Computed values

MoF5* → MoF4* + F* on Mo(321) by r²SCAN+rVV10//rev-vdW-DF2 (remark: this method puts whole depositions too far uphill) => reaction energy (each species adsorbed separately) -1.57 eV
the reaction RuO3(OH)* → RuO3* + OH* on Ru(10-15) by r²SCAN+rVV10//rev-vdW-DF2 (remark: this method puts whole depositions too far uphill) => reaction energy (each species adsorbed separately) -0.67 eV